Crystal, Space group, System, Method, Remark, Result
amorphous Ta2O5 with 4.7 OH per 100 Å² of surface, -, "reaction MoCl5 → MoCl4* + Cl* at a full inhibitor layer of butanethiol (bound by BuSH + OH* → C4H9S* + H2O; 3.1 per nm²), 1.27 nm² cell", rev-vdW-DF2//r²SCAN+rVV10, not checked against measurements; one patch of a glass that a learned potential made; other bonds change too; the slab has a lower form, "final-state energy with products adsorbed, relative to reactants at infinite separation -0.33 eV"
aluminum nitride, P63mc, "periodically ordered alloy containing 1 Mg_Al per 8 Al lattice sites, wurtzite structure, neutral Al7MgN8 cell of symmetry P3m1, in tension along [0001], other stresses relaxed", r2SCAN, on a k-mesh that may miss the band edges, "calculated Eg at a tensile strain of 0% (highest filled to lowest empty state, 0 if the impurity supplies carriers) 0.00 eV; calculated Eg at a tensile strain of 1% (highest filled to lowest empty state, 0 if the impurity supplies carriers) 0.00 eV; calculated Eg at a tensile strain of 2.5% (highest filled to lowest empty state, 0 if the impurity supplies carriers) 0.00 eV; calculated Eg at a tensile strain of 5% (highest filled to lowest empty state, 0 if the impurity supplies carriers) 0.00 eV; calculated Eg at a tensile strain of 7.5% (highest filled to lowest empty state, 0 if the impurity supplies carriers) 0.00 eV; calculated Eg at a tensile strain of 10% (highest filled to lowest empty state, 0 if the impurity supplies carriers) 0.00 eV"
dissociation of adsorbed AlH2Cl into adsorbed AlH2 and Cl on Cu(111), -, -, RPBE//rev-vdW-DF2, this method puts whole depositions too far uphill, energy of reaction with all species adsorbed separately 0.69 eV
clean Ru(0001) surface, -, "C atom (bonded to 3 F and C; C-F 1.33 to 1.37 Å, C-C 1.50 Å) of intact adsorbed hexafluoroacetylacetone (enol), coverage 0.99 per nm²", PBEsol ΔSCF on r²SCAN+rVV10 geometries, "its lab check passed, but had no case like this", C 1s XPS peak position on a Fermi-referenced binding-energy scale calibrated with one measured line 291.38 eV
gas-phase MoO2Cl2 + Zn(C2H5)2 ligand-exchange product complex before dissociation into MoO2(C2H5)Cl and Zn(C2H5)Cl, -, singlet, ωB97M-V//ωB97X-D3(BJ), not checked against measurements, enthalpy at 298 K with respect to the infinitely separated reactants -103.2 kJ mol⁻¹
a bilayer of α-In2Se3 (fourfold side down) on α-In2Se3 (fourfold side up) sliding from AcBbA BcCaB to AcBbA CaAbC stacking, -, "under a vertical pressure of 1 GPa, sites lettered from the bottom, anions in capitals", r²SCAN+rVV10, "not checked against measurements; a layer's own planes slip at some shifts, so it may keep its form only by symmetry", shear domain wall energy (Frenkel-Kontorova model) 0.809 eV/nm; tensile domain-wall energy per unit length in the FK model 1.475 eV/nm; tensile domain wall thickness in the FK model 5.33 nm
diamond cubic Si, Fd-3m, "interstitial Fe, charge 0, spin 1, about Td symmetry, nucleus: Si with 4 Si at 2.35 to 2.36 Å, 4.72 Å from the atom with the most spin, mean of 4 alike", r²SCAN on HSE06 geometries, the isotropic part lacks core polarization, isotropic hyperfine interaction with the ²⁹Si nucleus 1.40 MHz; ²⁹Si dipolar hyperfine coupling T (A∥ = a_iso + 2T) -0.23 MHz
α-cristobalite SiO2(101) with 4.9 single Si-OH groups per nm², -, "reaction O-H* + NiCp2 → O-Ni(C5H5)* + CpH (first ligand exchange), 1.63 nm² cell", r²SCAN+rVV10, -, interatomic distance of the newly created Ni-O bond in the reaction product 1.79 Å
dissociation of adsorbed CH3OH into adsorbed CH3O and H on Ni(111), -, -, harmonic transition-state theory on optB88-vdW//rev-vdW-DF2, the same calculation in rev-vdW-DF2 missed its lab check on barriers, "log10 of the forward rate constant in s⁻¹ at 200 °C 5.0; log10 of the forward rate constant in s⁻¹ at 300 °C 6.4; log10 of the forward rate constant in s⁻¹ at 400 °C 7.4; log10 of the site-normalized backward rate constant in s⁻¹ at unit coverages, 300 °C 1.7; log10 of the probability of reaction per surface impingement from the gas at 300 °C -4.4"
rhodium aluminide, Pm-3m, 0.2 at.% excess Al, PBEsol + dilute-defect thermodynamics, the same calculation in r2SCAN missed its lab check on diffusion in compounds; a lower path may exist, "total effective activation energy Q for diffusion by Al_i at 300 °C, sum of interstitial formation and migration terms 7.13 eV"
free-standing (-111) slab of monoclinic (P21/c) HfO2 with 6 cation layers, -, "bare, doped with 1 Al for Hf and 1 F for O per 44 Å² cell, dopants in the middle layers", PBEsol on r²SCAN+rVV10 geometries, not checked against measurements, solution energy (taking up corundum and HF and giving off monoclinic HfO2 and H2O) 0.534 eV per Al; magnitude of the change in the vacuum-level step ΔE_vac due to doping 0.06 eV
the gas-phase dissociative electron attachment e⁻ + HfEtCl3 → HfCl3 + C2H5⁻, -, -, B2GP-PLYP-D3(BJ)//ωB97X-D3(BJ), not checked against measurements, thermochemical threshold Eth(0 K) 3.53 eV
one Zn atom on substrate-free monolayer 1H-TaS2 with an isolated O_S point defect in the top S sublayer, -, where it lands from above, rev-vdW-DF2, the same calculation in r2SCAN+rVV10 missed its lab check, out-of-plane position relative to the sheet centre plane 2.57 Å
a-Si3N4 with an areal density of 4.3 per nm² for NH2 and 4.3 per nm² for NH, -, "reaction Ru(tmm)(CO)3 → Ru(tmm)(CO)2* + CO (Ru(tmm)(CO)3 = tricarbonyl(trimethylenemethane)ruthenium) at a full inhibitor layer of acetylacetone (enol) (bound by Hacac + NH2* → C5H7O2* + NH3; 3.4 per nm²), 1.16 nm² cell, gas at 10 Pa", transition-state theory on r²SCAN+rVV10, "not checked against measurements; from a constrained structure, not a true saddle; its edge-sharing tetrahedra may be unusually reactive; one patch of a glass that a learned potential made; the final products' energy is unknown; the slab has a lower form; with estimated vibrations", "log10 of the site-normalised net rate (s⁻¹) at 150 °C, parallel reactions not considered -70.2; log10 of the site-normalised net rate (s⁻¹) at 250 °C, parallel reactions not considered -56.8; log10 of the site-normalised net rate (s⁻¹) at 350 °C, parallel reactions not considered -47.7"
cubic dysprosia, -, N interstitial defect, r²SCAN with HSE06 band edges, a lower state may be missing; the host's gap may be too narrow; 4f levels left out, trap level Et − Ev (3+/2+) 0.74 eV; trap depth Ec − Et (3+/2+) 4.71 eV; trap level Et − Ev (2+/0) 1.87 eV; trap depth Ec − Et (2+/0) 3.58 eV; trap level Et − Ev (0/−) 2.91 eV; trap depth Ec − Et (0/−) 2.54 eV
amorphous In-Ga-Zn oxide (In:Ga:Zn = 10:1:1), -, "In atom (bonded to 5 O; 3.51 Å from the defect) (the lower in coupling of 2 such) at interstitial H (charge +1; as a hydroxyl; nearest metals In at 2.5 Å, In at 2.7 Å, Zn at 2.7 Å, In at 2.9 Å and In at 3.1 Å)", LAK on r²SCAN geometries, "such values missed their lab check, which had only other elements; a learned potential made the glass", ¹¹⁵In nuclear quadrupole coupling constant (C_Q) -242 MHz
amorphous InGaZnO4 generated with a cooling rate of 270 K/ps, -, "O atom (bonded to 1 In and 3 Ga; 3.76 Å from the defect) at an O vacancy holding one H (charge +1; as H on metal; the missing O was bonded to 1 In, 1 Ga and 1 Zn; nearest metals Ga at 2.0 Å, In at 2.1 Å, Zn at 2.7 Å, In at 3.1 Å and Ga at 3.4 Å)", HSE06 on r²SCAN geometries, such values missed their lab check; a learned potential made the glass, oxygen-17 quadrupolar coupling C_Q 2.29 MHz
the reaction MoF6* + Si* → MoF5* + SiF* on Mo(110), -, -, optB88-vdW//rev-vdW-DF2, "this method puts whole depositions too far uphill; an adsorbed state has a lower form, perhaps behind a barrier", energy of reaction with all species adsorbed separately -1.99 eV
niobium metal, Im-3m, "isolated [111] nanowire with a diameter of 0.57 nm, made, 4 atoms per repeat", PBEsol on rescaled r²SCAN geometries, this method missed its lab check on elements' work functions, workfunction ϕ 3.85 eV
gas-phase dissociative ionization e⁻ + AlMe3(NCMe) → AlMe2(NCMe)⁺ + CH3 + 2 e⁻, -, NCMe: acetonitrile, PBE0-D3(BJ)//ωB97X-D3(BJ), not checked against measurements, thermochemical threshold Eth(0 K) 8.09 eV
"monoclinic HfO2, space group P21/c, doped with aluminum (12.5% of cation sites) and containing 3.12% compensating oxygen vacancies", -, "clamped to the polar phase's (111) plane at -2% biaxial strain, in its own lowest orientation, one quasi-random Hf28Al4O62 cell", HSE06 on r²SCAN+rVV10 geometries, not checked against measurements, calculated Eg (counting any defect levels) 5.34 eV
gas-phase dissociative electron attachment e⁻ + SiEt2 → SiEt + C2H5⁻, -, -, CCSD(T)//ωB97X-D3(BJ), not checked against measurements, thermochemical threshold Eth(0 K) 3.21 eV
reactant complex of the gas-phase ligand exchange Ir(MeCp)(chd) + Al(CH3)3 → Ir(CH3)(chd) + Al(MeCp)(CH3)2, -, "singlet; chd: 1,3-cyclohexadiene", ωB97X-D3(BJ), -, "entropy minus the summed entropies of the isolated reactants, all at 1 bar and 298 K -193.3 J/(mol K); r(Ir–Al) for the extra bond linking the two reactants 2.98 Å; Mayer bond order (MBO) of the additional Ir–Al bond linking the reactants 0.16; Hirshfeld partial charge summed over the first reactant's atoms 0.31 e"
amorphous indium gallium zinc oxide with an atomic ratio of In:Ga:Zn = 2:1:2, -, "O atom (bonded to 1 In and 3 Zn at 1.95 to 2.12 Å), defect-free, quenched sample 4", r2SCAN, such values missed their lab check; a learned potential made the glass, oxygen-17 quadrupolar coupling C_Q 4.57 MHz; quadrupolar asymmetry parameter ηQ 0.27
polar orthorhombic (Pca21) ZrO2, -, (011) film at +1% biaxial strain, r²SCAN+rVV10, not checked against measurements, "one third of the trace of the static dielectric tensor at fixed strain 26.0; out-of-plane static dielectric constant at fixed strain 27.7; average ion-clamped dielectric constant ε∞ 5.06; εa at fixed strain (static, long axis) 22.1; static relative permittivity εr along the b axis at constant strain 27.9; clamped static relative permittivity along the polar axis c 28.1"
As on Se's site in free-standing monolayer 1T-ZrSe2, -, -, r²SCAN+rVV10+SOC, such values missed their lab check, trap level Et − Ev (+/−) -0.10 eV; trap depth Ec − Et (+/−) 0.79 eV; ε(+1/-1) − E_vac -5.94 eV
single Cu adatom on Mg-substituted Co(0001) (Mg in 1/4 of the top layer), -, -, RPBE, the same calculation in r2SCAN+rVV10 missed its lab check on metal adatoms; the added element's arrangement is assumed, Eb of the adatom relative to the free atom (negative = bound) -2.883 eV
one Pd atom on substrate-free monolayer 1H-MoS2 with an isolated O_S point defect in the top S sublayer, -, "where it lands from above, in a periodic sheet of 81 atoms", r²SCAN+rVV10, -, E_HOMO − E_vac (atom side) -5.69 eV; ε_LUMO relative to E_vac on the atom's side -4.26 eV
gaseous Ge(tfac)2, -, tfac: trifluoroacetylacetonato, PBE0-D3(BJ), -, "minimum Ge-O distance from the central atom to a ligand 1.953 Å; d_max(Ge-O), center to ligand 2.190 Å; IAO atomic charge at the Ge center 0.87 e; q_Bader(Ge), central atom 1.43 e"
amorphous In-Ga-Zn oxide (In:Ga:Zn = 2:1:1), -, "In atom (bonded to 6 O at 2.10 to 2.49 Å), defect-free, quenched sample 2", r2SCAN, "such values missed their lab check, which had only other elements; a learned potential made the glass", ¹¹⁵In nuclear quadrupole coupling constant (C_Q) 233 MHz; quadrupolar asymmetry parameter ηQ 0.64
gaseous tetrakis(trifluorophosphine)nickel (Ni(PF3)4), -, "F atom (bonded to P; one of 12 alike), isolated molecule", r²SCAN ΔSCF on r²SCAN+rVV10 geometries, "its lab check passed, but lacked some of these elements", "F 1s core ionization energy (vacuum-level reference, calibrated using one measured peak) 693.92 eV; F 1s binding energy shift relative to F bonded to H in gas-phase HF -0.39 eV; F 1s initial-state shift vs. H-bound F in HF(g) 1.70 eV; final-state component ΔE_final of the F 1s shift from F bonded to H in HF gas -2.09 eV"
clean W(110) surface, -, "bis(ethylcyclopentadienyl)ruthenium adsorbed on a full inhibitor layer of trimethoxy(propyl)silane (bound by Si(nPr)(OMe)3 → SiC5H13O2* + CH2O* + ½ H2; 2.0 per nm²), less one molecule per cell,, 1.48 nm² cell, gas at 10 Pa", transition-state theory on optB88-vdW//r²SCAN+rVV10, not checked against measurements; the reference layer relaxed to a lower form; with estimated vibrations, "log₁₀ of the equilibrium fractional surface coverage of the undissociated molecule at 250 °C, reactions excluded 0.0"